{"compound": "WS2, doped with 10^20.4 cm⁻³ Ta, grown at 600 °C with anion share 0.3", "method": "Our DFT code (r2SCAN)", "remark": "in holes, at the solubility limit", "log10 of the doping limit per cm³": 20.43}
{"compound": "zinc-doped GaSb with a dopant concentration of 10^19.38 cm⁻³, annealed at 400 °C after growth at 400 °C, an anion share of 1 and a hydrogen partial pressure of 10^−1 bar", "method": "Our DFT code (r2SCAN)", "remark": "in holes, at the solubility limit", "log10 of the doping limit per cm³": 20.63}
{"compound": "solid solution of 10 mol% SnS in SnSe, Na-doped at a level of 10^19.6 cm⁻³, after growth at 650 °C with anion share 1", "method": "Our DFT code (r2SCAN)", "remark": "in holes, at the solubility limit", "log10 of the doping limit per cm³": 20.62}
{"compound": "beryllium-doped GaSe with a dopant concentration of 10^17.6 cm⁻³, grown at 800 °C and anion share 0.75", "method": "VASP (PBEsol with hybrid band edges)", "remark": "in holes, at the solubility limit", "log10 of the doping limit per cm³": 13.43}
{"compound": "Si:B ([B] = 10^19.8 cm⁻³) grown at 1000 °C", "method": "HSE (25% exact exchange in Si, 33% in Ge) defect energies with mass action", "remark": "in holes, at the solubility limit", "log10 of the doping limit per cm³": 19.27}
{"compound": "phosphorus-doped CdTe with a dopant concentration of 10^16.8 cm⁻³, grown at 485 °C and anion share 0.42", "method": "HSE (33% exact exchange) defect energies in mass action", "remark": "in holes, at the solubility limit", "log10 of the doping limit per cm³": 16.48}
{"compound": "SnS with 50% SnSe, doped with 10^16.4 cm⁻³ Na, grown at 400 °C with anion share 1", "method": "VASP (PBEsol with hybrid band edges)", "remark": "in holes, at the solubility limit", "log10 of the doping limit per cm³": 19.90}
{"compound": "beryllium-doped BAs with a dopant concentration of 10^17 cm⁻³, grown at 900 °C and anion share 0.5", "method": "VASP (PBEsol with hybrid band edges)", "remark": "in holes, at the solubility limit", "log10 of the doping limit per cm³": 19.22}
{"compound": "zinc-doped GaSb with a dopant concentration of 10^19.65 cm⁻³, grown at 700 °C and anion share 0.73", "method": "Our DFT code (r2SCAN)", "remark": "in holes, at the solubility limit", "log10 of the doping limit per cm³": 20.81}
{"compound": "boron-doped 4H-SiC with a doping concentration of 10^16.7 cm⁻³, grown at 1550 °C, an anion share of 1 and a hydrogen pressure of 10^−1 bar", "method": "VASP (PBEsol)", "remark": "hydrogen from H2 or its compound with the anion, whichever gives it the lower chemical potential; in holes, at the solubility limit", "log10 of the doping limit per cm³": 18.44}
{"compound": "zinc-doped GaAs with a dopant concentration of 10^19.2 cm⁻³, grown at 800 °C and anion share 0.94", "method": "VASP (PBEsol with hybrid band edges)", "remark": "in holes, at the solubility limit", "log10 of the doping limit per cm³": 19.93}
{"compound": "sodium-doped SnSe with a dopant concentration of 10^19.03 cm⁻³, annealed at 250 °C after growth at 380 °C, an anion share of 1 and a hydrogen partial pressure of 10^−2 bar", "method": "VASP (PBEsol)", "remark": "in holes, at the solubility limit", "log10 of the doping limit per cm³": 20.46}